Computed values

Compound	Space group	Case	Theory	Remark	Surface formation energy [J/m²]
(001) Sc₂SbSe surface	Pnma	t_film = 6.7 Å	r2SCAN+SOC	doubtful: it includes the strain energy of another functional's geometry	1.33
LaRhGe	C2/m	(001) surface, 15.6 Å film	r2SCAN meta-GGA	-	0.87
(001) Pd₆CuGa₅ surface	P2/m	t_film = 12.3 Å	DFT (PBEsol)	-	1.11
hcp Ca	P63/mmc	(0001) surface, 12.8 Å film	PET-OMAD-S (machine-learned potential)	-	0.40
(110) Sc₄RhPd₃ surface	P4/mmm	t_film = 9.1 Å	DFT-LDA	doubtful: it includes the strain energy of another functional's geometry	1.61
(100) UPAs surface	P4/nmm	t_film = 9.5 Å	MACE-MPA-0 (machine-learned potential)	-	1.43
MoCoNi2	I4/mmm	(100) surface, 8.7 Å film	mBEEF	doubtful: it includes the strain energy of another functional's geometry	2.82
TaCuZn2	P4/mmm	(110) surface, 5.9 Å film	DFT (PBEsol)	-	2.03
(100) CaRuRhAs₂ surface	I-4m2	t_film = 4.1 Å	r2SCAN meta-GGA	-	1.26
(10-10) PdNi₂ surface	P-3m1	t_film = 4.5 Å	PET-OMat-S (machine-learned potential)	-	1.78
Y2Nb2C3	C2/m	(001) surface, 10.9 Å film	DFT (PBEsol)	-	1.83
LaYPd2In4	Amm2	(010) surface, 9.1 Å film	MACE-MPA-0 (machine-learned potential)	-	0.91